DFT results

[r²SCAN] Al2H3P3O9 (P63/m), N substituting for O (2-fold site), 1 in 18: total magnetic moment per cell = 1 Bohr magnetons, highest spin magnetic moment among all atomic sites = 0.505 Bohr magnetons
[r²SCAN] ordered Mg0.25Zn0.75O (P3m1), N(O) (site 1 of 4), 1 out of 16 (remark: doubtful): total magnetic moment per cell = 1 Bohr magnetons